{"formula": "TiSe2", "sg": "R-3m", "xc": "RPA@r2SCAN", "formation energy from the elements [eV/atom]": -1.20}
{"formula": "Hf4Fe3Pt", "sg": "Pmmm", "case": "spins ferromagnetic", "xc": "AM05", "remark": "doubtful: it includes the strain energy of another functional's geometry", "formation energy from the elements [eV/atom]": -0.47}
{"formula": "La3FeAl2O9", "sg": "Cmmm", "xc": "r2SCAN meta-GGA", "formation energy from the elements [eV/atom]": -3.36}
{"formula": "HfTaW2O8", "sg": "C2/m", "xc": "DFT-LDA", "remark": "doubtful: it includes the strain energy of another functional's geometry", "formation energy from the elements [eV/atom]": -2.80}
{"formula": "RbCu4Bi3", "sg": "P4/mmm", "xc": "DFT (PBEsol)", "formation energy from the elements [eV/atom]": 0.07}
{"formula": "YMn2Ga2", "sg": "I4/mmm", "xc": "DFT (PBEsol)", "remark": "not the ground state", "formation energy from the elements [eV/atom]": -0.27}
{"formula": "Hg3Ga2O6", "sg": "R-3c", "xc": "DFT (PBEsol)", "formation energy from the elements [eV/atom]": -0.80}
{"formula": "C18H10F2N2Se4", "sg": "P-1", "xc": "r2SCAN+D3(BJ)", "formation energy from the elements [eV/atom]": -0.07}